Within r²SCAN, triclinic SrLa8Zr7N16 [P1] is found to have a density of 7.10 g/cm³, an energy above competing phases of 23 meV/atom, a cohesive energy of 6.36 eV/atom and a states at Fermi level of 0.24 per eV per atom. Within r²SCAN, rhombohedral ordered Ba0.25Sr0.75Te0.5Se0.5 [R-3m] is found to have a density of 4.71 g/cm³, an energy above competing phases of 46 meV/atom and a cohesive energy of 4.31 eV/atom.